Calculated properties

At the GGA-PBE level, Pt4Pd4Te15S (P3m1) shows a density of states within about 0.4 eV of the Fermi energy of 0.464 states/eV per atom.

At the GGA-PBE level, L12 Ni₃Fe (Pm-3m) shows a density of states within about 0.4 eV of the Fermi energy of 0.876 states/eV per atom, a spin polarization ratio near the Fermi energy of -59.67 % and a maximum local spin moment of 2.914 μB. Experiment gives it an ordered moment of 3 μB (for Fe, ordered alloy, approximate value, neutron scattering).

According to GGA-PBE, In substituting for Zn in VZn3 (Pm-3m) (1 in 24) has a density of states within about 0.4 eV of the Fermi energy of 0.519 states/eV per atom.

According to LAK, SrIrO₃ (Cmcm) has a density of states within about 0.4 eV of the Fermi energy of 0.237 states/eV per atom, a spin polarization ratio near the Fermi energy of -67.28 % and a maximum local spin moment of 0.652 μB.

At the GGA-PBEsol level, B2 CuPd (Pm-3m) (remark: doubtful) shows a density of states within about 0.4 eV of the Fermi energy of 0.656 states/eV per atom.

At the GGA-PBE level, a vanadium-for-Hf substitution (next to 1 C and 2 N) in Hf₄CN (Cmmm) (25% V-doped) shows a density of states within about 0.4 eV of the Fermi energy of 0.567 states/eV per atom.

According to GGA-PBE, the (11-20) facet of NiAs-type zirconium monotelluride (3.7 Å thick film) has a density of states within about 0.4 eV of the Fermi energy of 1.236 states/eV per atom.

At the GGA-PBE level, Sn substituting for Al in MgAu2Al (P63/mmc) (1 in 8) shows a density of states within about 0.4 eV of the Fermi energy of 0.234 states/eV per atom.

At the GGA-PBEsol level, a Ta-for-vanadium substitution in HfVMo₂ (P2/m) (12.5% Ta-doped) shows a density of states within about 0.4 eV of the Fermi energy of 1.018 states/eV per atom.

At the rev-vdW-DF2 level, an In-for-Ge substitution in GeSb₂Te₄ (GST124) (R-3m) (1-in-4 replacement) shows a density of states within about 0.4 eV of the Fermi energy of 0.448 states/eV per atom.

At the GGA-PBE level, ordered FeTe₁.₇₅S₀.₂₅ (R3) shows a density of states within about 0.4 eV of the Fermi energy of 0.355 states/eV per atom and an excess enthalpy over a mechanical mixture of Pa-3 FeTe₂ and Pa-3 FeS₂ of 56.57 meV per atom.

At the GGA-PBE level, Ru3RhCo2Al6 (P2/m) shows a density of states within about 0.4 eV of the Fermi energy of 0.498 states/eV per atom.

According to DFT-LDA, a neutral Hf antisite on the Al site (site 2 of 4) in Al₄HfZrC₅ (R3m) (calculated in a cell of 33 atoms) has a density of states within about 0.4 eV of the Fermi energy of 0.115 states/eV per atom.

According to GGA-PBE, a Zn-for-Al substitution (site 1 of 2) in NbWMo₂Ru₂Al₂ (P-4m2) (25% Zn-doped) has a density of states within about 0.4 eV of the Fermi energy of 0.925 states/eV per atom.

According to revPBE, K substituting for Ba in BaSr (Pm-3m) (1 in 16) has a density of states within about 0.4 eV of the Fermi energy of 1.112 states/eV per atom.

According to GGA-PBE, a Cl-for-S substitution (site 2 of 2) in Pt₂S₂SeTe (P3m1) (1-in-8 replacement) has a density of states within about 0.4 eV of the Fermi energy of 0.333 states/eV per atom.